the aqueous cleavage of the Si-Si bond of SiH3-SiH3 (a cluster model of silicon) by HF (2 further explicit waters, etchant at 1 mol/L, associative path) was studied in ωB97M-V/SMD//B3LYP-D4 (remark: this method missed its lab check), where its relative electronic energy of the pre-reactive complex (separated reactants set to zero) equals -11.4 kJ/mol, its ΔE_elec of TS1 (Si–F formation, 2 H transfers) vs. separated reactants equals 63.4 kJ/mol, its electronic energy of the intermediate adduct with respect to the isolated reactants equals 63.3 kJ/mol, its SCF energy of TS2 relative to the separated reactants, Si-Si bond rupture with H transfer equals 71.5 kJ/mol and its electronic energy change from the isolated reactants to the product complex equals -107.0 kJ/mol. the cleavage of the Ge-H bond of GeH2(SiH3)-H (a cluster model of SiGe) by OH⁻ with N(CH3)4⁺ in aqueous solution (3 extra explicit H2O, [preassociated etchant] = 1 M, direct route, no adduct) was studied in ωB97M-V/SMD//B3LYP-D4 (remark: this method missed its lab check), where its relative electronic energy of the pre-reactive complex (separated reactants set to zero) equals -23.3 kJ/mol, its ΔE_el(INT, bond cleaved, new group on the central atom) vs. separated reactants equals 58.4 kJ/mol, its ΔE(TS2, H transfer) relative to separated reactants equals 65.1 kJ/mol and its electronic energy change from the isolated reactants to the product complex equals -9.5 kJ/mol. Within ωB97M-V/SMD//B3LYP-D4, the aqueous oxidation of the Si-Si bond of SiF3-SiH2CH3 (a cluster model of carbon-doped silicon) by peracetic acid (stepwise oxidative pathway, 1 M etchant, 3 added explicit waters) (remark: this method missed its lab check) is found to have a relative electronic energy of the pre-reactive complex (separated reactants set to zero) of -30.4 kJ/mol, a relative electronic energy of TS1 (Si–O formation and H transfer, separated reactants set to zero) of -13.9 kJ/mol, an electronic energy of the intermediate adduct with respect to the isolated reactants of -28.0 kJ/mol, a second-TS electronic energy referenced to the separated reactants, Si-O forms, Si-Si breaks, O-O breaks and H transfer of -2.7 kJ/mol and an electronic energy change from the isolated reactants to the product complex of -602.5 kJ/mol. the aqueous cleavage of the In-N bond of In(OH)2(H2O)-NH2 (a cluster model of InN) by acid hydrolysis with H3O⁺ (3 further explicit waters, etchant at 1 mol/L, hydrolysis) was studied in ωB97M-V/SMD//B3LYP-D4 (remark: this method missed its lab check; includes the metal's uptake of water; the metal may hold too few waters), where its relative electronic energy of the pre-reactive complex (separated reactants set to zero) equals -126.5 kJ/mol.